{"compound": "Al6 Mn1 Si2(10-10) surface", "space_group": "#189", "system": "5.9 Å thick film", "method": "HSE12s", "calculated band gap [eV]": 0.00}
{"compound": "Al2 Cu1 Ir1(110) surface", "space_group": "#67", "system": "6.4 Å thick film", "method": "rev-vdW-DF2", "remark": "doubtful: it includes the strain energy of another functional's geometry", "surface energy γ [J/m²]": 1.81}
{"compound": "Ag1 Pd4 Zn5", "space_group": "#123", "system": "Mg-for-Ag substitution, substituted fraction x = 1/4", "method": "DFT-LDA", "electronic DOS in a window of about ±0.4 eV centered on the Fermi energy [states/eV per atom]": 0.271}
{"compound": "N4 Sc5", "space_group": "#166", "system": "neutral vacant N site (site 1 of 2), 36-atom supercell, N-rich conditions", "method": "GGA-PBEsol", "E_form [eV]": 4.61}
{"compound": "Al2 As2 In1 N1", "space_group": "#119", "system": "neutral vacant As site, 30 atoms per supercell, pure elements as reference", "method": "HSE", "remark": "doubtful: it includes the strain energy of another functional's geometry", "E_form [eV]": 1.32}
{"compound": "La4 N2 O3(010) surface", "space_group": "#12", "system": "5.5 Å thick film", "method": "HSE", "mean NN distance [Å]": 2.280, "geometric slab thickness excluding atomic radii [Å]": 3.624, "minimum distance between any two atoms [Å]": 2.183}
{"compound": "Nb1 Se5", "space_group": "#63", "system": "isolated sheet, 3-layer-thick film", "method": "HSE06+D3(BJ)", "electronic DOS in a window of about ±0.2 eV centered on the Fermi energy [states/eV per atom]": 0.229}
{"compound": "Cs2 F4 V1", "space_group": "#139", "method": "r²SCAN", "remark": "not the ground state", "V/N [Å³/atom]": 19.1}
{"compound": "F5 Sr1 Ti1", "space_group": "#15", "method": "r²SCAN", "maximum spin magnetic moment on a single atom [μB]": 0.759}
{"compound": "As5 Ga2 In4 P1", "space_group": "#6", "system": "neutral As-on-Ga antisite defect (site 1 of 2), 24 atoms per supercell, pure elements as reference", "method": "rev-vdW-DF2", "remark": "doubtful: it includes the strain energy of another functional's geometry", "E_form [eV]": 1.80}
{"compound": "rhombohedral UCaO4", "system": "neutral F interstitial defect, 24-atom simulation cell", "method": "r²SCAN", "remark": "doubtful: the cell isn't fully relaxed", "net spin magnetic moment per cell [μB]": 0.000, "maximum spin magnetic moment on a single atom [μB]": 0.000}
{"compound": "Cd3 S1 Se2(010) surface", "space_group": "#9", "system": "19.1 Å thick film", "method": "WC", "remark": "doubtful: it includes the strain energy of another functional's geometry", "surface energy γ [J/m²]": 0.36}